Computed values

Within r2SCAN+rVV10 on rev-vdW-DF2 geometries, an ordered monolayer of the phosphonic acid C11H26NO3P (R-PO(OH)2 → RPO3H* + ½ H2, R = 11-aminoundecyl) on bare Au(111) (3.43 molecules per nm², 1 per cell) (remark: this kind of calculation missed its lab check; such changes were mostly too negative; without the herringbone reconstruction) is found to have a ΔΦ of -1.05 eV.

An ordered monolayer of the phosphonic acid C12H27O3P (R-PO(OH)2 → RPO3H* + ½ H2, R = dodecyl) on bare TiC(100) (4.29 molecules per nm², 2 per cell) was studied in BEEF-vdW on rev-vdW-DF2 geometries (remark: this kind of calculation missed its lab check; such changes were mostly too negative), where its ΔΦ equals -0.12 eV.

The etch reaction MgO(s) + 2 HCl(g) + CH3CN(g) → MgCl2(CH3CN)(g) + H2O(g) of bulk solid MgO in Fm-3m was studied in r2SCAN+rVV10, where its overall ΔE per removed atom equals 0.37 eV.

SiCl2F* → SiCl2* + F* on Si/Ti-terminated Ti5Si3(0001) was studied in rev-vdW-DF2 (remark: not checked against measurements; the program warned about an electronic state), where its energy change of the surface reaction, each species adsorbed on its own equals -1.20 eV.

Within HSE06 on r2SCAN geometries, a Zn atom (bonded to 4 O; 3.91 Å from the defect) at an O vacancy (charge +2; the missing O was bonded to 1 In and 3 Zn; nearest metals Zn at 2.5 Å, In at 2.8 Å, Zn at 2.9 Å, Zn at 3.0 Å and Zn at 3.1 Å) in amorphous In-Zn oxide (In:Zn = 1:2) (remark: such values missed their lab check; a learned potential made the glass) is found to have a QCC C_Q for Zn-67 of 26.2 MHz.

P_S in freestanding 1L MoS2 (2H phase, biaxial strain ε = +2%) was studied in HSE06 hybrid DFT (remark: such sites, shapes and spins missed their lab check), where its total spin magnetisation (q = +1) equals 0.0 Bohr magnetons, its d_min(P–Mo) in charge state +1 equals 2.36 Å, its total spin magnetisation (q = 0) equals 1 Bohr magnetons, its d_min(P–Mo) in charge state 0 equals 2.38 Å, its Bader charge of the P atom in charge state 0 equals -0.39 e and its total spin magnetisation (q = -1) equals 0.0 Bohr magnetons.

near-interfacial oxygen vacancy in the HfO2/GaAs(110) system (0.0 Å into the GaAs from interface 1, the upper (110) face of GaAs against HfO2, total charge +1, reaction: H in the O vacancy → the vacancy + H on a nearby anion) was studied in r2SCAN + harmonic transition-state theory (remark: one path at one site in one model; only H's modes are counted; no tunnelling; not checked against measurements), where its H/D KIE for the forward step at 125 °C equals 1.7, its H/D KIE for the forward step at 400 °C equals 1.5, its factor by which the reverse reaction is faster with hydrogen than with deuterium at 125 °C equals 5.0 and its factor by which the reverse reaction is faster with hydrogen than with deuterium at 400 °C equals 2.6.

Within ωB97X-D3(BJ), the gas-phase protolysis TaHCp2(OH)2 + H2O → TaCp2(OH)3 + H2 is found to have a bond length r(Ta–H) (reactant 1, reacting bond) of 1.75 Å, a Mayer bond order (MBO) of the reactive Ta–H bond in the first reactant of 0.89, a Hirshfeld partial charge on the Ta atom of the first reactant of 0.53 e, a separation between the H and O atoms of the second reactant's reacting bond of 0.96 Å and a BO_Mayer(H–O) of the reacting bond in reactant 2 of 1.00.